DFT results

formula, symmetry, method, result
monoclinic La4RhSe2S, "P2/m, #10", r2SCAN+rVV10, bulk resistivity times mean free path along the axis where the product is largest 40.0 ×10⁻¹⁶ Ω m²
orthorhombic Sc3PtZn, "Cmcm, #63", r2SCAN meta-GGA, bulk resistivity times mean free path along the axis where the product is largest 48.5 ×10⁻¹⁶ Ω m²
SrMg4In4, P42/nmc, r2SCAN meta-GGA, bulk resistivity times mean free path along the axis where the product is largest 85.4 ×10⁻¹⁶ Ω m²
monoclinic NbWMo4, "C2/m, #12", r2SCAN meta-GGA, bulk resistivity times mean free path along the axis where the product is largest 8.55 ×10⁻¹⁶ Ω m²
Cs2Au2VTe4, C222, r2SCAN+rVV10, bulk resistivity times mean free path along the axis where the product is largest 541 ×10⁻¹⁶ Ω m²; spin polarization of the current 100 %
monoclinic Ca4RuAg, "C2/c, #15", r2SCAN meta-GGA, bulk resistivity times mean free path along the axis where the product is largest 39.6 ×10⁻¹⁶ Ω m²
trigonal Sc2MgZn3, "P-3m1, #164", r2SCAN meta-GGA, bulk resistivity times mean free path along the axis where the product is largest 17.4 ×10⁻¹⁶ Ω m²
monoclinic MgGa2Al2, "C2/c, #15", r2SCAN meta-GGA, bulk resistivity times mean free path along the axis where the product is largest 11.1 ×10⁻¹⁶ Ω m²
orthorhombic Rh2Zn5Ga, "Pbam, #55", r2SCAN meta-GGA, bulk resistivity times mean free path along the axis where the product is largest 12.8 ×10⁻¹⁶ Ω m²
rhombohedral Sc2RhZn16, "R3m, #160", r2SCAN meta-GGA, bulk resistivity times mean free path along the axis where the product is largest 22.5 ×10⁻¹⁶ Ω m²
orthorhombic Mg3Ag3Al2, "Immm, #71", r2SCAN meta-GGA, bulk resistivity times mean free path along the axis where the product is largest 12.5 ×10⁻¹⁶ Ω m²
tetragonal Ca4ScMg5, "P4/mmm, #123", r2SCAN meta-GGA, bulk resistivity times mean free path along the axis where the product is largest 15.9 ×10⁻¹⁶ Ω m²; spin polarization of the current -6 %
orthorhombic BaMg5Pd2, "Immm, #71", r2SCAN meta-GGA, bulk resistivity times mean free path along the axis where the product is largest 16.8 ×10⁻¹⁶ Ω m²
orthorhombic RhPd6Zn5, "Cmmm, #65", r2SCAN meta-GGA, bulk resistivity times mean free path along the axis where the product is largest 24.4 ×10⁻¹⁶ Ω m²
monoclinic RhPt3B2, "Pm, #6", r2SCAN meta-GGA, bulk resistivity times mean free path along the axis where the product is largest 18.5 ×10⁻¹⁶ Ω m²
rhombohedral Ni3Pd3Pt, "R-3, #148", r2SCAN meta-GGA, bulk resistivity times mean free path along the axis where the product is largest 12.3 ×10⁻¹⁶ Ω m²; spin polarization of the current 53 %